Calculated properties

formula  symmetry  case  functional  remark  result
zinc-blende GaP  F-43m  H(i)-V(Ga) pair, -1 charge state, S = 1/2, symmetry close to Cs  PBEsol on HSE06 geometries  -  net spin on all the Ga atoms 0.11 electrons; net spin on all the H atoms 0.02 electrons; net spin on all the P atoms 0.87 electrons
wurtzite GaN  P6_3mc  Rh(i), charge q = +1, electron spin 1, symmetry ≈ C_3v  hybrid DFT (HSE06)  -  net spin on all the Ga atoms 0.08 electrons; net spin on all the N atoms 0.52 electrons; net spin on all the Rh atoms 1.41 electrons
HfZrO4  Pc  W(Hf)-Ga(Hf) pair, polar orthorhombic polymorph, (001) planes occupied alternately by hafnium and zirconium, defect with net charge -2, electron spin 3/2 and symmetry close to C1  PBEsol on HSE06 geometries  -  net spin on all the Ga atoms 0.01 electrons; net spin on all the Hf atoms 0.05 electrons; net spin on all the O atoms 0.71 electrons; net spin on all the W atoms 1.99 electrons; net spin on all the Zr atoms 0.25 electrons
alpha-quartz SiO2  P3221  Ga on Si's site next to Zr on Si's site, charge 0, spin 1/2, about C1 symmetry  PBEsol on HSE06 geometries  HSE06, which gave the structure, may spread the hole too far  net spin on all the Ga atoms -0.01 electrons; net spin on all the O atoms 1.01 electrons; net spin on all the Si atoms 0.00 electrons; net spin on all the Zr atoms -0.01 electrons